When the (201) facet of Sc₂Zn₂In [P4/mbm, #127] is calculated with r2SCAN, the WF is 3.93 eV.

We ran r2SCAN on the (110) surface of Mo4N3 [Imm2] and found that its WF is 4.55 eV.